First-principles data

| crystal | symmetry | case | functional | net spin magnetic moment per cell [Bohr magnetons] | largest local magnetic moment (spin contribution) [Bohr magnetons] |
|---|---|---|---|---|---|
| LiAlSn$_{2}$O$_{6}$ | R3 | neutral Sn vacancy (site 1 of 2), 40 atoms/cell | PBE+D3 | 4 | 0.667 |